First-principles data

a free-standing rock-salt (Fm-3m) MgO(210) slab with 26 cation layers (zero adsorbate coverage) was studied in r2SCAN+rVV10 (remark: not checked against measurements), where its distance between cation planes 13 and 14, counting inward from the surface (average of top and bottom faces) equals 0.936 Å.